Calculated properties

According to B3LYP-D4/C-PCM with no outer waters, [Ga(C₆H₄O₂)₃]³⁻ dissolved in water (octahedral, singlet, ligand bound by 6 phenolic O; ligand, in any protonation state: catecholate) has a zero-point energy of 680.6 kJ/mol and a coordination number of Ga of 6. At the B3LYP-D4/C-PCM with no outer waters level, [AsO₂(C₂O₄)]³⁻ dissolved in water (trigonal pyramidal, singlet, ligand bound by 1 carboxyl O; ligand, in any protonation state: oxalate) shows a zero-point energy of 76.5 kJ/mol and a coordination number of As of 3.